First-principles data

According to LAK on r2SCAN geometries, an O atom (bonded to 1 In, 1 Ga and 1 Zn; 3.40 Å from the defect) at an O vacancy holding one H (charge +1; as H on metal; the missing O was bonded to 1 In, 2 Ga and 1 Zn; nearest metals Zn at 2.0 Å, Ga at 2.2 Å, In at 2.3 Å, Zn at 3.3 Å and Ga at 3.4 Å) in amorphous InGaZnO4 (remark: such values missed their lab check; a learned potential made the glass; includes a lasting rearrangement of the glass; the sign means little, as η is near 1) has a ¹⁷O quadrupolar coupling constant C_Q of 3.77 MHz. According to r2SCAN meta-GGA, an H atom (neighbours Zn at 1.63 Å (which has 3 O), Zn at 1.76 Å (4 O); nearest O at 2.37 and 2.42 Å) at interstitial H (charge 0; as H on metal; nearest metals Zn at 1.6 Å, Zn at 1.8 Å, Zn at 2.4 Å, Zn at 3.2 Å and Zn at 3.3 Å) in amorphous multicomponent oxide with In, Ga and Zn cations in a mole ratio of 5:1:6 (remark: a learned potential made the glass; the structure isn't a minimum in HSE06; this form is never the stable one in HSE06) has an isotropic ¹H HFCC of 308 MHz, a smallest-magnitude principal value of the ¹H hyperfine tensor of 306 MHz, a principal value of A(¹H) with the second-largest magnitude of 308 MHz and a ¹H hyperfine interaction along the principal axis of strongest coupling of 311 MHz. According to CCSD(T)//ωB97X-D3(BJ), gas-phase Ta(O)H2 fragmenting into TaH2 and atomic oxygen (remark: not checked against measurements; some of this molecule's thresholds have a large triples correction; a ground state's spin is unsure) has a D_0 of 8.60 eV. At the r2SCAN+rVV10 level, the reaction Zn* + 2 F* + 2 CH3OH(g) → Zn vacancy + Zn(OCH3)2(g) + 2 HF(g) at a top Zn atom (originally bonded to 4 F and 1 O) on fluorine-passivated wurtzite ZnO(10-10) with 11.9 fluorine atoms per nm² (surface area of 1.34 nm² per cell) (remark: this method missed its lab check on which materials etch; the surface is metastable, as it has a lower form) shows an overall reaction energy, normalized per atom removed of 3.54 eV.